* zinc-blende BeS in F-43m, -1.5% biaxial strain in the (111) plane: DFT-r2SCAN theoretical band gap 3.48 eV; vs lab value: unstrained BeS (F-43m): band gap 5.5 eV
* scandium chromium aluminum oxide (ScCr₂AlO₆) in R3, no. 146, +1.6% strain along the [0001] axis, no transverse cell relaxation: MGGAC theoretical band gap 2.99 eV
* C₈H₇BrO₂Ru in P-1, no. 2, under 4 GPa: GW (G0W0@r2SCAN) theoretical band gap 4.52 eV
* PtPd2NiGe4 in Pm, +4.5% uniaxial strain along [001], other dimensions held: MS2 theoretical band gap 0.00 eV
* C₆H₄F₄Br₂P₂ in P-1, no. 2, under 1.5 GPa: HSE06+D3 theoretical band gap 3.44 eV
* indium gallium nitride (In₃GaN₄) in I-42m, no. 121: r2SCAN0 theoretical band gap 1.78 eV
* GaBP₂ in P3m1, no. 156: M08-HX theoretical band gap 3.03 eV
* Zr-Ir-Pd-Al compound Zr₃Ir₂PdAl₃ in P-62m, no. 189: HSEsol theoretical band gap 0.00 eV
* K2MgCl2I2 in I4/mmm, at 1 GPa: MN12-SX theoretical band gap 4.94 eV
* scandium bismuth antimonide (Sc₂BiSb) in P3m1, no. 156, P3m1 chemical order, 25% hetero-pairs: DFT-HSE06 theoretical band gap 0.00 eV
* Ti-Ir compound TiIr in P4/mmm, no. 123, uniaxial strain ε = +1.6% along [110]: DFT-HSE06 theoretical band gap 0.00 eV; vs lab value: unstrained TiIr (phase not stated): band gap 0 eV (a metal, no gap)
* Mn-Rh-Ga compound MnRh₃Ga₂ in P-3m1, no. 164, up-down-up-down spin configuration: rev-vdW-DF2 theoretical band gap 0.00 eV
* BaCdAsF in P4/nmm: GW (G0W0@r2SCAN) theoretical band gap 1.77 eV
* In-Mn-Pt compound In₅MnPt₆ in Immm, no. 71: DFT-HSE06 theoretical band gap 0.00 eV
* Hf2Ti2N in Cmmm: DFT-HSE06 theoretical band gap 0.00 eV
* Cr-Fe-Ru compound CrFe₂Ru in I-4m2, no. 119: BEEF-vdW (remark: doubtful) theoretical band gap 0.00 eV
* RbNaBi₂Ti₄O₁₂ in Amm2, no. 38: DFT-r2SCAN theoretical band gap 2.91 eV
* Mn2Ga5 in P4/mbm, -4.5% biaxial strain in the (001) plane, other dimensions held: DFT-HSE06 theoretical band gap 0.00 eV
* titanium chromium aluminum carbide (TiCr₂AlC₂) in P6₃/mmc, no. 194, under 20 GPa: OFR2 theoretical band gap 0.00 eV
* La₂Co₄SiGeN₂ in Amm2, no. 38, spin-paired calculation: DFT-HSE06 theoretical band gap 0.00 eV
* C₁₄H₁₀N₄S₄ in C2/m, no. 12, uniaxial strain ε = -1.2% along [001]: HSE06+D3(BJ) theoretical band gap 0.00 eV
* Rb2TaSBr5 in I4mm, on the lattice of Cs2TaSBr5: DFT-r2SCAN theoretical band gap 2.11 eV
* Hf₃WSi₂C₆ in P3m1, no. 156: DFT-HSE06 theoretical band gap 0.00 eV
* Cr-Sn compound Cr₇Sn in Pm-3, no. 200: TM theoretical band gap 0.00 eV